Simulation summary

According to r2SCAN+rVV10, a nonpolar o-phase (Pbcn) ZrO2 (100) film with 6 layers of metal ions and vacuum on both sides (indexed on a 5.0 × 5.6 × 5.2 Å cell, at +1.5% biaxial strain, bare) (remark: not checked against measurements; the Pbcn crystal isn't quite a minimum; it may have no barrier to the lower form; only metastable) has an energy relative to the most stable structure found for this film of 84 meV per cation.
At the r2SCAN+rVV10 level, a free-standing (101) slab of polar orthorhombic (Pca21) Hf0.5Zr0.5O2 with 8 cation layers (polar axis c, Hf and Zr in alternate planes, with 4 H2O taken up on each face per 37 Å² cell) (remark: not checked against measurements; includes the effect of the field from its faces' net charge; it may have no barrier to the lower form; only metastable) shows an energy relative to the most stable structure found for this film of 88 meV per cation.